DFT results

| Formula | Symmetry | Case | Functional | Result |
|---|---|---|---|---|
| CsMnAuTe2 | Cmme | - | r2SCAN+rVV10 | electron density-of-states effective mass 0.65 m0; m*e along the lightest axis 0.54 m0; effective electron mass mn* in the direction of largest mass 0.82 m0; interband spacing to the next-higher band at the electron band edge 0.19 eV; hole DOS mass 2.17 m0; smallest principal effective mass of holes 0.92 m0 |
| AlGeI4Br2 | I-42m, No. 121 | - | r2SCAN+rVV10 | density ρ 2.71 g/cm³; E_hull (compound itself excluded from the hull) 278 meV per atom; E_coh 2.48 eV atom⁻¹ |
| BeH2 | P3121, No. 152 | temperature: 300 | Boltzmann equation in PET-MAD, on a structure that the potential relaxed and DFT didn't | average lattice thermal conductivity at 300 K from the Boltzmann transport equation with a machine-learned potential 8.61 W/(m K); BTE-calculated κ_latt in the direction of easiest heat flow at 300 K (ML interatomic potential) 12.42 W/(m K); MLIP-BTE phonon thermal conductivity at 300 K, minimised over all directions 6.70 W/(m K); ratio of largest to smallest principal lattice thermal conductivity at 300 K from the phonon Boltzmann equation with a machine-learnt potential 1.85; direction-averaged LTC in the isotopically pure limit at 300 K (MLP-based phonon BTE) 8.61 W/(m K); mean relative phonon linewidth at 300 K (BTE, machine-learning potential) 4.9 % |
| Sn4As2Te | R-3m | - | vdW-DF-cx | atomic volume 27 A^3/atom |
| CaNi2B2 | I4/mmm, No. 139 | - | r2SCAN+rVV10 | E_form -0.3 eV atom⁻¹ |
| NiAs-type BaO | - | - | HSE06 | magnetic moment per atom 0.0 μ_B/atom |
| Na4AuTl | Fmmm, No. 69 | - | r2SCAN, for the best-conducting or the mean polarisation | lowest plasmon energy for the most conductive or the average polarisation 8.45 eV |
| RbCuZrTe3 | Cmc21 | - | HSE06 | calculated energy gap 0.7 eV |